{"formula": "Ta4FePt", "sg": "P4/mcc", "xc": "PET-OMat-S (machine-learned potential)", "elastic stiffness c44 [GPa]": 78.15, "isotropic Poisson ratio (VRH)": 0.347, "v_L (polycrystal) [km/s]": 4.436, "transverse acoustic velocity v_T in polycrystalline form [km/s]": 2.147, "Debye temperature (elastic) [K]": 280.6}
{"formula": "ZrGe₂O₆", "sg": "P-31m", "xc": "SevenNet-0 (machine-learned potential)", "elastic stiffness c44 [GPa]": 118.0, "isotropic Poisson ratio (VRH)": 0.286, "v_L (polycrystal) [km/s]": 7.682, "transverse acoustic velocity v_T in polycrystalline form [km/s]": 4.204, "Debye temperature (elastic) [K]": 631.0}
{"formula": "Sr₅O₄", "sg": "I4/m", "xc": "PBEsol", "elastic stiffness c44 [GPa]": 47.56, "isotropic Poisson ratio (VRH)": 0.223, "v_L (polycrystal) [km/s]": 5.051, "transverse acoustic velocity v_T in polycrystalline form [km/s]": 3.015, "Debye temperature (elastic) [K]": 368.1}
{"formula": "InGeTe3", "sg": "R-3", "xc": "rVV10", "elastic stiffness c44 [GPa]": 7.61, "isotropic Poisson ratio (VRH)": 0.299}
{"formula": "TaNb₂Al", "sg": "P4/mmm", "xc": "PET-MAD-S 1.6 (machine-learned potential)", "elastic stiffness c44 [GPa]": 69.61, "isotropic Poisson ratio (VRH)": 0.337, "v_L (polycrystal) [km/s]": 4.881, "transverse acoustic velocity v_T in polycrystalline form [km/s]": 2.419, "Debye temperature (elastic) [K]": 311.2}
{"formula": "NiCo₃Al₂", "sg": "P4/mmm", "xc": "PET-OMat-S (machine-learned potential)", "elastic stiffness c44 [GPa]": 142.3, "isotropic Poisson ratio (VRH)": 0.293}
{"formula": "V2MoSi", "sg": "P42/mmc", "xc": "PET-OMat-S (machine-learned potential)", "elastic stiffness c44 [GPa]": 100.8, "isotropic Poisson ratio (VRH)": 0.265, "v_L (polycrystal) [km/s]": 7.139, "transverse acoustic velocity v_T in polycrystalline form [km/s]": 4.035, "Debye temperature (elastic) [K]": 559.3}
{"formula": "Na₂TlPO₄", "sg": "I-42m", "xc": "MACE-MPA-0 (machine-learned potential)", "elastic stiffness c44 [GPa]": 9.06, "isotropic Poisson ratio (VRH)": 0.381, "v_L (polycrystal) [km/s]": 3.707, "transverse acoustic velocity v_T in polycrystalline form [km/s]": 1.626, "Debye temperature (elastic) [K]": 220.5}